First-principles data

| Formula | Symmetry | System | Functional | Remark | IP [eV] |
|---|---|---|---|---|---|
| rhombohedral Mg2Zn3S2Te3(11-20) surface | R3m | 8.4 Å film | MS-B86bl | - | 5.54 |
| La2GeI2 | P-3m1 | sheet, 2 layers | r2SCAN+rVV10 | - | 5.07 |
| monoclinic Ge3AsP2 | C2/m | 2D sheet, 2 layers | sX-LDA | - | 5.47 |
| orthorhombic CdZnSSe(100) surface | Pmn21 | 8.1 Å film | PBEsol+D3(BJ) | - | 6.00 |
| orthorhombic In2SnO5(001) surface | Cmcm | 5.2 Å film | HSE12 | - | 6.67 |
| CdI2-type VBr2 | P-3m1 | 2D sheet, 4 layers | MS0 | not the ground state | 5.28 |
| monoclinic YInSe3(010) surface | P21/m | 8.3 Å film | HSE06 hybrid DFT | - | 6.42 |
| orthorhombic Cu2HgGeS2Te2(110) surface | Fmm2 | 8.7 Å film | r2SCAN meta-GGA | doubtful: the cells may differ in a second way, such as a distortion that only some of them made, so their differences needn't come from the stated change | 4.91 |